crystal, system, functional, remark, result
amorphous In-Ga-Zn oxide (In:Ga:Zn = 2:1:3), "Ga atom (bonded to 4 O; 3.85 Å from the defect) at an O vacancy (charge +2; the missing O was bonded to 2 In and 2 Zn; nearest metals Zn at 2.5 Å, Zn at 2.5 Å, In at 2.5 Å, In at 3.0 Å and Zn at 3.1 Å)", LAK on r²SCAN geometries, such values missed their lab check; a learned potential made the glass, quadrupole coupling C_Q of ⁷¹Ga -9.1 MHz
melt-quenched amorphous InGaZnO₄ (quench rate 270 K/ps), "Ga atom (bonded to 4 O at 1.84 to 1.93 Å), quenched, defect-free, sample ID 3", HSE06 on r²SCAN geometries, such values missed their lab check; a learned potential made the glass, quadrupole coupling C_Q of ⁷¹Ga 24.5 MHz
a-Ga₂O₃, "Ga atom (bonded to 4 O; 3.43 Å from the defect) at interstitial H (charge -1; as a hydroxyl; nearest metals Ga at 2.4 Å, Ga at 2.7 Å, Ga at 2.8 Å, Ga at 2.9 Å and Ga at 3.1 Å)", LAK on r²SCAN geometries, "such values missed their lab check; a learned potential made the glass; metals trap two of the electrons, and in HSE06 such forms are almost never as stable as charge +1", quadrupole coupling C_Q of ⁷¹Ga 22.7 MHz
amorphous In-Ga-Zn-O (In:Ga:Zn = 2:1:2), "Ga atom (bonded to 5 O; 3.91 Å from the defect) at an O vacancy (charge 0; the missing O was bonded to 1 In, 1 Ga and 1 Zn; nearest metals Zn at 1.7 Å, In at 1.8 Å, Ga at 2.4 Å, Zn at 2.9 Å and In at 3.2 Å)", HSE06 on r²SCAN geometries, such values missed their lab check; a learned potential made the glass, quadrupole coupling C_Q of ⁷¹Ga -18.3 MHz
a-InGaO (In:Ga = 3:1), "Ga atom (bonded to 4 O at 1.80 to 1.90 Å), quenched, defect-free, sample ID 3", r2SCAN, such values missed their lab check; a learned potential made the glass, quadrupole coupling C_Q of ⁷¹Ga 20.6 MHz; field-gradient asymmetry η 0.50
a-InGaO (In:Ga = 1:2), "Ga atom (bonded to 4 O; 3.35 Å from the defect) at interstitial H (charge -1; as H on metal; nearest metals Ga at 1.8 Å, In at 1.9 Å, In at 2.7 Å, Ga at 2.9 Å and Ga at 3.4 Å)", r2SCAN, such values missed their lab check; a learned potential made the glass; usually not the lowest form at this charge, quadrupole coupling C_Q of ⁷¹Ga -12.3 MHz; field-gradient asymmetry η 0.19
amorphous In-Ga-Zn oxide (In:Ga:Zn = 1:3:6), "Ga atom (bonded to 4 O; 3.17 Å from the defect) at an O vacancy (charge +2; the missing O was bonded to 1 In and 2 Zn; nearest metals In at 2.3 Å, Zn at 2.6 Å, Zn at 2.9 Å, Zn at 2.9 Å and Zn at 3.1 Å)", r2SCAN, such values missed their lab check; a learned potential made the glass, quadrupole coupling C_Q of ⁷¹Ga -14.9 MHz; field-gradient asymmetry η 0.71
amorphous In-Ga-Zn oxide (In:Ga:Zn = 1:4:1), "Ga atom (bonded to 5 O; 3.46 Å from the defect) at an O vacancy holding one H (charge -1; as H on metal; the missing O was bonded to 1 In and 2 Ga; nearest metals Ga at 1.7 Å, In at 1.8 Å, Ga at 2.3 Å, Ga at 3.2 Å and Ga at 3.3 Å)", LAK on r²SCAN geometries, "such values missed their lab check; a learned potential made the glass; metals trap two of the electrons, and in HSE06 such forms are almost never as stable as charge +1", quadrupole coupling C_Q of ⁷¹Ga -18.0 MHz